{"formula": "F-terminated Si(100)-(2×1), one F per dimer atom", "case": "etch step (*Si)GeF3 + HF(g) → *SiH + GeF4(g) (HF breaking the last Ge-Si back bond; once the site has reacted with 2 F2; Ge in place of the reacting Si atom), surface unit cell of 1.18 nm²", "xc": "r2SCAN+rVV10", "remark": "this method missed its lab check on barriers", "activation barrier (from the adsorbed state) [eV]": 2.07, "transition-state energy (relative to the separated reactants) [eV]": 1.64, "reverse barrier (from the adsorbed products) [eV]": 2.05, "overall barrier (largest rise from any state to a later one, desorption included) [eV]": 2.07}
{"formula": "methylated amorphous SiO2 as a model for SiOCH, with 2.8 Si–CH3 nm⁻² and 1.4 OH nm⁻²", "case": "reaction O-H* + Hf(MeCp)2Me(OMe) → O-Hf(MeCp)2Me* + MeOH (Hf(MeCp)2Me(OMe) = methoxo(methyl)bis(methylcyclopentadienyl)hafnium), 1.45 nm² surface unit cell", "xc": "HSE06-D3(BJ)//r2SCAN+rVV10", "remark": "r2SCAN+rVV10 missed its lab check on barriers; one patch of a glass that a learned potential made; the slab may have a lower form", "activation barrier (from the adsorbed state) [eV]": 0.57, "transition-state energy (relative to the separated reactants) [eV]": -0.64}